crystal  system  functional  remark  molecular E_ads, negative for exothermic adsorption [eV]
bare TiN(100) surface  tricarbonyl(trimethylenemethane)ruthenium adsorbed on a full inhibitor layer of (dimethylamino)dimethyl(octyl)silane (bound by SiMe2(nOct)(NMe2) → SiC12H28N* + ½ H2; 1.1 per nm²), 1.78 nm² surface unit cell  optB88-vdW//r2SCAN+rVV10  not checked against measurements  -0.68
bare tungsten(110)  isopropoxodimethylaluminium adsorbed on a full inhibitor layer of aniline (bound by aniline → C6H6N* + ½ H2; 2.7 per nm²), less one molecule per cell,, 1.48 nm² surface unit cell  optB88-vdW//r2SCAN+rVV10  not checked against measurements  -1.87
bare ruthenium(0001)  tetrakis(dimethylamido)hafnium adsorbed on a full inhibitor layer of phenol (bound by phenol → C6H5O* + ½ H2; 2.5 per nm²), 1.57 nm² surface unit cell  rev-vdW-DF2//r2SCAN+rVV10  not checked against measurements  -0.75
amorphous HfO2 with 6.7 OH/nm²  (cyclopentadienyl)trimethoxohafnium adsorbed on a full inhibitor layer of aniline (bound by aniline + OH* → C6H6N* + H2O; 4.2 per nm²), 1.19 nm² surface unit cell  rev-vdW-DF2//r2SCAN+rVV10  not checked against measurements; one patch of a glass that a learned potential made  -0.58